Computed values

Within HSE06, a fluorine interstitial defect paired with a chlorine dopant on a carbon site in 4H-CSi (4H polytype, charge -1, spin 1/2, on the hexagonal site of C, about C1 symmetry, nucleus: Cl with 3 Si at 2.03 to 2.53 Å and 1 F at 2.20 Å, part of the defect, 2.53 Å from the atom with the most spin) (remark: the isotropic part lacks core polarization; in a test radical the isotropic part was over 25% off the all-electron value) is found to have a principal ³⁵Cl hyperfine value (smallest in size) of 19.8 MHz, a principal ³⁵Cl hyperfine value (middle in size) of 20.8 MHz and a principal ³⁵Cl hyperfine value (largest in size) of 27.8 MHz.